Calculated properties

ordered SrSe<sub>0.2</sub>S<sub>0.6</sub>Te<sub>0.2</sub> in Cm, No. 8
functional: DFT (PBEsol)
relative permittivity ε<sub>r</sub> (electronic contribution, averaged over directions): 5.270
n<sub>avg</sub> (long-wavelength limit, mean over directions): 2.296

CrIr<sub>3</sub> in R-3m, No. 166
functional: DFT (PBEsol)
volume per atom: 13.5 Å3/atom

LaIn<sub>2</sub>SbTe<sub>6</sub> in Pm, No. 6
functional: rVV10
isotropic shear modulus μ (Hill approximation): 10.00 GPa
Young's modulus E in the Hill approximation: 26.93 GPa
Poisson's ratio (Hill): 0.346
direction-averaged hole mass m<sub>h</sub> (harmonic mean): 0.438 mₑ

CsLiSe in P-6m2, No. 187
functional: r2SCAN+D3(BJ)
computed E<sub>g</sub> (direct): 2.540 eV

ordered Ga<sub>0.5</sub>Al<sub>0.5</sub>As in P2<sub>1</sub>/m, No. 11
functional: r2SCAN meta-GGA
formation enthalpy: -0.32 eV per atom

Cu<sub>2</sub>ZnSnS<sub>3</sub>Se in P1, No. 1, uniaxial [010] strain of +1%
functional: evGW@r2SCAN
computed E<sub>g</sub> (direct): 0.601 eV

InAl<sub>2</sub>P<sub>3</sub> in I-4m2, No. 119, P = 4 GPa
functional: r2SCAN meta-GGA
lattice parameter a: 3.909 Å
lattice constant c: 16.59 Å
mass per unit volume: 3.427 g cm⁻³
average nearest-neighbor distance ⟨d<sub>NN</sub>⟩: 2.369 Å
distance from phosphorus to the closest atom in its first coordination shell: 2.341 Å
d<sub>max</sub> from P to its first coordination shell: 2.492 Å

MgCd<sub>2</sub>Sn in P4/mmm, No. 123, lattice parameters set to MgAg<sub>2</sub>Sn values
functional: SevenNet-l3i5 (machine-learned potential)
lowest zone-center optical phonon frequency (negative if imaginary): 65.87 1/cm

ZrTi3S8 in R-3m
functional: r2SCAN meta-GGA
volume per atom: 20.7 Å3/atom

TiTa7 in P4/mmm
functional: SevenNet-l3i5 (machine-learned potential)
volume per atom: 18.1 Å3/atom

ordered Ga<sub>0.5</sub>Al<sub>1.5</sub>BP<sub>3</sub> in P3m1, No. 156
functional: r2SCAN meta-GGA
formation enthalpy: -0.39 eV per atom

ZrSi2C3 in Imm2, +1.5% uniaxial strain along [010]
functional: PET-OMAD-S (machine-learned potential)
volume per atom: 12.1 Å3/atom

Sc<sub>3</sub>Ru<sub>2</sub>Al in P4/mmm, No. 123
functional: PET-OMat-S (machine-learned potential)
remark: without LO-TO splitting
top zone-centre optical mode: 306 1/cm

ordered Cd<sub>0.75</sub>Hg<sub>0.25</sub>Se<sub>0.25</sub>Te<sub>0.75</sub> in Amm2, No. 38
functional: DFT (PBEsol)
bulk elastic modulus: 49 GPa

RuCo2Ag in P3m1
functional: OFR2
density of electronic states g(E) within roughly 0.2 eV on either side of the Fermi level: 0.879 states/eV per atom
average electron speed at the Fermi level: 3.241 10⁵ m/s
spin polarisation near the Fermi level: -11.22 %
largest atomic spin magnetic moment: 1.761 μB

Cd3PBr2Cl in Pm
functional: PET-OMAD-S (machine-learned potential)
volume per atom: 32.1 Å3/atom